* Ba2ZrS4(001)/CrI3(0001) heterostructure: r2SCAN+rVV10 with HSE06 band edges valence-band edge of Ba2ZrS4 above that of CrI3 0.602 eV, conduction-band edge of Ba2ZrS4 above that of CrI3 0.485 eV
* interface between Ag(111) and Ta-terminated tungsten carbide-type TaN(0001): r2SCAN+rVV10 interfacial cleavage energy 3.69 J/m^2, W_adh (upper limit 2 × metal surface energy) 2.48 J/m^2, Young–Dupré contact angle 0 deg, equilibrium interfacial distance d_0 2.35 Å
* Sr0.5Pb0.5Hf0.5Sn0.5O3–LaAl0.25Y0.75O3 heterointerface, (001) orientation, at the in-plane lattice constant of Sr0.5Pb0.5Hf0.5Sn0.5O3: a dielectric-dependent hybrid + SOC (remark: this method failed a lab check: barrier for electrons) conduction-band edge of LaAl0.25Y0.75O3 above that of Sr0.5Pb0.5Hf0.5Sn0.5O3 1.91 eV
* Mo0.75W0.25Te2/MgAl2Se4 heterobilayer: r2SCAN+rVV10 with HSE06 band edges (remark: this method failed a lab check: barrier for holes) valence-band edge of MgAl2Se4 above that of Mo0.75W0.25Te2 -0.420 eV
* TlBiS2(0001) grown on NaInSe2(01-12): r2SCAN+rVV10 work of separation (WoS) 0.361 J/m^2, closest atomic contact across the interface 3.54 Å, interfacial dipole -1.20 eV
* As(0001)–monolayer MoSSe (S side down) interface: r2SCAN+rVV10 with HSE06 band edges (remark: this method failed a lab check: a barrier's change between two contacts, against spectra) φ_Bn 0.201 eV, φ_Bp 1.75 eV
* In0.75Al0.25As0.3125P0.6875–In0.5625Al0.1875Ga0.25As heterointerface, (001) orientation, at the in-plane lattice constant of InP: HSE06 + SOC conduction-band edge of In0.5625Al0.1875Ga0.25As above that of In0.75Al0.25As0.3125P0.6875 -0.333 eV, valence-band edge of In0.75Al0.25As0.3125P0.6875 above that of In0.5625Al0.1875Ga0.25As -0.291 eV, calculated E_g(In0.75Al0.25As0.3125P0.6875) 1.51 eV, calculated E_g(In0.5625Al0.1875Ga0.25As) 0.882 eV
* interface between Sb(0001) and quartz-type GeO2(0001): r2SCAN+rVV10 equilibrium interfacial distance d_0 3.28 Å
* GaSb/Hg0.4375Mg0.5625Se on GaSb(110): HSE06 + SOC (remark: this method failed a lab check: barrier for electrons) conduction-band edge of Hg0.4375Mg0.5625Se above that of GaSb -0.632 eV
* Mg3P2O8(011)/cubic BN(110) heterostructure: r2SCAN+rVV10 with HSE06 band edges valence-band edge of Mg3P2O8 above that of BN -1.62 eV, conduction-band edge of Mg3P2O8 above that of BN -0.172 eV
* interface between Os(0001) and Y2SiO5(001): r2SCAN+rVV10 (remark: this method failed a lab check: a work of adhesion's change between two substrates) interfacial cleavage energy 1.08 J/m^2, W_adh (upper limit 2 × metal surface energy) 1.08 J/m^2, Young–Dupré contact angle 135 deg
* I4/mmm In(101) on Pm-3m NbRh3(100): r2SCAN+rVV10 work of separation (WoS) 3.53 J/m^2, closest atomic contact across the interface 2.68 Å, Φ(In) − Φ(NbRh3) -0.617 eV